Computed values

1. perovskite CaTiO3 supercell of 8 formula units with 1 Ti replaced by Y and 1 H added interstitially, lowest arrangement found, stress-free, space group P1, pseudocubic axes a ≤ b ≤ c, single domain at 0 K and fixed strain: DFT-LDA (remark: the same calculation in r2SCAN+rVV10 missed its lab check; a very soft mode makes the permittivity uncertain along one axis; the cell is polar, so this may be a frozen ferroelectric's response; r2SCAN+rVV10 overestimates undoped CaTiO3's permittivity) smallest principal value of the zero-frequency dielectric tensor 45.6, median eigenvalue of the static permittivity tensor ε_s 57.6, static dielectric constant ε_s (largest principal component) 211
2. gaseous BHEt2, name: diethylborane: B2GP-PLYP-D3(BJ)//ωB97X-D3(BJ) vertical ionization potential 10.47 eV, adiabatic ionisation potential (AIP) 9.54 eV
3. 4H-silicon carbide (P6_3mc), vanadium-for-Si substitution paired with an interstitial H atom, 4H polytype, charge 0, Cs symmetry, local vibrational mode: the 2nd highest of 3, a bend or wag of H across its bond to C: HSE06 at r2SCAN's lattice mode frequency (harmonic) 1348 cm^-1
4. amorphous InGaZnO4, O atom (bonded to 1 Ga and 3 Zn at 1.94 to 2.02 Å), defect-free, quenched sample 4: r2SCAN with semicore states (remark: such values missed their lab check; a learned potential made the glass) ¹⁷O quadrupole coupling constant (C_Q) 1.28 MHz
5. Pt(111) slab, initially bare, with O surface coverage of 22.5 atoms per square nanometre, 0.80 nm² cell: r2SCAN+rVV10 (remark: a rebuilt layer, which a real surface needn't reach; r2SCAN+rVV10's magnetism here may be an artefact; this method missed its lab check on level shifts) work function (WF) 6.23 eV, ΔWF vs. unmodified surface 0.43 eV
6. a parallel bilayer of H-MoTe2 midway between AbA BcB and AbA CaC stacking, under a vertical pressure of 1 GPa, sites lettered from the bottom, anions in capitals: r2SCAN+rVV10 (remark: not checked against measurements) H − H(AbA BcB) 27.20 meV per unit cell, interlayer separation measured between the facing planes of atoms 3.541 Å
7. Mo substituting for Ru at the Σ3 (112)[1-10] symmetric tilt grain boundary in CsCl-type RuAl, 1.15 solute atoms per nm²: r2SCAN meta-GGA shortest molybdenum-ruthenium distance 2.36 Å, shortest molybdenum-aluminum distance 2.62 Å, Bader charge q_B of the Mo impurity -0.03 e, normal expansion relative to the clean grain boundary 0.02 Å
8. dimerized Si(100) (2×1) fully covered by NH2/H pairs, one per dimer, with the NH2 groups in line along one side of the row, Cl atom (bonded to Al; one of 3 alike) of intact adsorbed AlCl3, coverage 0.85 per nm²: PBEsol ΔSCF on r2SCAN+rVV10 geometries (remark: its lab check passed, but had no case like this) Cl 2p3/2 binding energy (referenced to the vacuum level of the adsorbate-free surface, calibrated to one measured line) 203.37 eV
9. monoclinic zirconium dioxide (P2_1/c), C-for-O substitution paired with a Si-for-Zr substitution (CO–SiZr), charge +4, at a 3-fold site of O, C1 symmetry, atom: the defect's Si, with 4 O and 1 C as neighbours: r2SCAN meta-GGA largest eigenvalue of the on-site force-constant matrix (all other atoms held fixed) 43.3 eV/Å², middle eigenvalue of the on-site force-constant matrix with all other atoms held fixed 30.0 eV/Å², on-site IFC (softest axis, other atoms fixed) 22.3 eV/Å²
10. HfZrO4 (P-1), interstitial Cu, an ordered alloy: r2SCAN meta-GGA (remark: the spin is unsure; a lower state may be missing) unpaired-electron count n_unp at a net charge of +3 0.0, unpaired-electron count n_unp at a net charge of +2 1, unpaired-electron count n_unp at a net charge of +1 0.0, unpaired-electron count n_unp at a net charge of -1 0.0, m_loc(Cu), q = +2, PAW-sphere projection 0.56 μB
11. hydroxylated α-cristobalite SiO2(101) (4.9 OH/nm², single silanols), etch step (*O)Si(CH3)3 + H2O(g) → *OH + Si(CH3)3(OH)(g) (H2O breaking the last Si-O back bond), 1.63 nm² cell: r2SCAN+rVV10 (remark: not checked against measurements) initial-state adsorption energy E_ad (negative for binding) -0.70 eV, E(separated products) − E(separated reactants) 0.40 eV, reaction energy from separated reactants to adsorbed products -0.53 eV, E_des of the gaseous product 0.93 eV
12. α-Al2O3 (R-3c), C on O's site next to Ge on Al's site, charge -1, atom: Al with 1 C at 1.86 Å and 5 O at 1.88 to 2.06 Å, 1.9 Å from the defect: r2SCAN ΔSCF (remark: such values missed their lab check, which had only other elements) Al 2p core-level shift relative to the perfect crystal -1.68 eV, initial-state contribution to the Al 2p core-level shift relative to the perfect crystal -1.42 eV, ΔE_B(Al 2p) due to final-state effects (vs. the pristine host) -0.26 eV
13. the gas-phase dissociation CdF → Cd + F: PBE0-D3(BJ)//ωB97X-D3(BJ) (remark: not checked against measurements) dissociation energy at 0 K 2.51 eV
14. single gas-phase pair of neutral Zr and Sn atoms, lowest electronic state found, spin-unrestricted: scalar-relativistic LDA (remark: unlike r2SCAN's) N↑ − N↓ at 0.35 Å separation 2, N↑ − N↓ at 0.45 Å separation 2, N↑ − N↓ at 2.2 Å separation 0.00, N↑ − N↓ at 2.4 Å separation 0.00
15. OH-terminated amorphous TiO2 (4.1 OH nm⁻²), bis(acetylacetonato)dioxomolybdenum adsorbed, 1.46 nm² cell, gas at 10 Pa: transition-state theory on optB88-vdW//r2SCAN+rVV10 (remark: not checked against measurements; a lower, reacted state exists; one patch of a glass that a learned potential made) log10 θ_eq of the intact molecule at 250 °C, neglecting reactions -0.1
16. gaseous HfCl⁺, singlet, cation of: hafnium monochloride: ωB97X-D3(BJ) stockholder (Hirshfeld) charge on Hf 0.99 e, stockholder (Hirshfeld) charge on Cl 0.01 e
17. gas-phase dissociation GeMe(NH2)3 → GeMe(NH2)2 + NH2: B2GP-PLYP-D3(BJ)//ωB97X-D3(BJ) (remark: not checked against measurements) dissociation energy at 0 K 3.74 eV
18. bond cleavage in adsorbed AlH3(N(CH3)3) yielding the adsorbates AlH3 and N(CH3)3 on aluminum-terminated Al3Ta(110): rev-vdW-DF2 (remark: this method missed its lab check) E_a from the adsorbed reactant 0.57 eV, apparent activation energy relative to the gas-phase reactant -1.03 eV
19. first reaction intermediate formed when the OH⁻ ion cleaves the Si-Ge bond of SiH2(GeH3)-GeH3 (a model cluster for SiGe) in aqueous solution, 3 further explicit waters, etchant at 1 mol/L, associative path; at this point: adduct: ωB97M-V/SMD//B3LYP-D4 Wiberg bond order (WBO) of the silicon–germanium bond to the leaving group 0.61, IAO partial charge of the central Si 0.65 e, IAO charge on the leaving Ge -0.09 e, Si-O WBO (newly formed bond) 0.45
20. one Zn atom on freestanding single-layer h-BN with an isolated B monovacancy: RPBE on r2SCAN+rVV10 geometries (remark: not checked against measurements; leaving the opening costs more) ΔE‡ for passage through the sheet, relative to the landing site 0.82 eV
21. amorphous oxide of In and Zn in the atomic ratio 1:3, O atom (bonded to 2 In and 2 Zn at 1.94 to 2.31 Å), defect-free, quenched sample 3: r2SCAN meta-GGA (remark: such values missed their lab check; a learned potential made the glass) ¹⁷O quadrupole coupling constant (C_Q) 3.53 MHz, η_Q 0.65
22. Mo(N(CH3)2)4 adsorbed on Mo(110) precovered with 11.4 O per nm², 1.75 nm² cell: optB88-vdW//rev-vdW-DF2 (remark: the same calculation in rev-vdW-DF2 missed its lab check on clean surfaces; includes a transfer of charge that depends on the cell, and is probably overstated; an adsorbed state may be short-lived; it may split as it lands; the layer has a lower arrangement that the search missed) ΔE_ads (negative for stable adsorption) -2.50 eV
23. amorphous In2O3, O atom (bonded to 3 In; to 4 In without the defect; 2.99 Å from the defect) at an O vacancy holding one H (charge +1; as H on metal; the missing O was bonded to 4 In; nearest metals In at 2.2 Å, In at 2.2 Å, In at 2.4 Å, In at 2.6 Å and In at 3.6 Å): r2SCAN meta-GGA (remark: not checked against measurements; a learned potential made the glass; includes a lasting rearrangement of the glass; without the cell's charged background, about 0.2 eV higher per unit of positive charge; with the core hole its sign may differ) O 1s XPS binding energy shift (initial-state approximation) referenced to the mean of all O sites in the defect-free film 0.05 eV, initial-state contribution to the O 1s binding energy shift, referenced to the same atom with no defect present -0.20 eV
24. removal of NH3 from gaseous AlCl(NH3) to leave AlCl: PBE0-D3(BJ)//ωB97X-D3(BJ) (remark: not checked against measurements) dissociation energy at 0 K 0.51 eV
25. the gas-phase dissociative electron attachment e⁻ + IrCp(CO)(CNMe) → IrCp(CNMe)⁻ + CO, CNMe: methyl isocyanide: r2SCAN-D4//ωB97X-D3(BJ) (remark: not checked against measurements) 0 K thermochemical limit for the reaction 1.71 eV
26. hexagonal Rh3LaB2 (P6/mmm), r2SCAN structure: r2SCAN + spin-orbit coupling + Boltzmann transport with a constant relaxation time (remark: the same calculation in r2SCAN missed its lab check on Hall coefficients for a constant mean free path; so anisotropic that a polycrystal's value can lie far from the mean) normal Hall coefficient at 295 K (low field along a, negative for n-type conduction) 2.32 ×10⁻¹⁰ m³/C, R_H (ordinary, B → 0, B ∥ c, T = 295 K, negative if electron-like) 8.80 ×10⁻¹⁰ m³/C, directionally averaged low-field Hall coefficient R_0 at T = 295 K 4.48 ×10⁻¹⁰ m³/C
27. gas-phase ligand exchange Ru(acac)2(CO)2 + Si2H6 → RuH(acac)(CO)2 + CH3C(O)CHC(CH3)OSiH2SiH3, acac: acetylacetonate: transition-state theory with Eckart tunneling on ωB97M-V//ωB97X-D3(BJ) (remark: not checked against measurements; part of the path wasn't followed, so the barrier may be higher) decadic logarithm of the fraction of reactive collisions in the infinite-pressure limit at 100 °C -19.8, decadic logarithm of the fraction of reactive collisions in the infinite-pressure limit at 200 °C -16.7, decadic logarithm of the fraction of reactive collisions in the infinite-pressure limit at 300 °C -14.7, decadic logarithm of the fraction of reactive collisions in the infinite-pressure limit at 400 °C -13.3
28. TaSi2 (P6222), Ta on Si's site paired with one Si vacancy: DFT (PBEsol) (remark: the same calculation in r2SCAN missed its lab check on diffusion in compounds) migration barrier in the basal plane 2.31 eV, basal-plane diffusion activation energy Q, E_f + E_m, stoichiometric composition at 300 °C 6.22 eV, migration barrier along c 1.67 eV, activation energy for diffusion along c (formation + migration), stoichiometric crystal at 300 °C 5.58 eV
29. gaseous Sr(EtCp)2: PBE0-D3(BJ) dipole moment of the molecule, μ 1.60 D, highest occupied molecular orbital (HOMO) energy -5.81 eV, calculated energy difference between the LUMO and the HOMO 5.20 eV, zero-point vibrational correction 729.2 kJ mol⁻¹, molar entropy under standard conditions of pressure, 298 K 543 J/(mol K), strongest infrared absorption peak, harmonic wavenumber 762 cm^-1
30. amorphous oxide of In and Zn in the atomic ratio 1:1, O atom (bonded to 3 In; 2.79 Å from the defect) at interstitial H (charge -1; as H on metal; nearest metals In at 1.8 Å, In at 2.0 Å, In at 2.9 Å, In at 2.9 Å and In at 3.0 Å): r2SCAN meta-GGA (remark: such values missed their lab check; a learned potential made the glass; usually not the lowest form at this charge) ¹⁷O quadrupole coupling constant (C_Q) 3.69 MHz, η_Q 0.70
31. adsorbed CHCCHCHC on Cu(111): RPBE//rev-vdW-DF2 (remark: the same calculation in rev-vdW-DF2 missed its lab check) formation energy relative to CH4(g) and H2(g) 9.58 eV
32. post-reaction complex of the ligand exchange GeH4 + AlCl3 → GeH3Cl + AlHCl2 in the gas phase, singlet: PBE0-D3(BJ)//ωB97X-D3(BJ) (remark: not checked against measurements) ΔH(298 K) relative to separated reactants 22.6 kJ mol⁻¹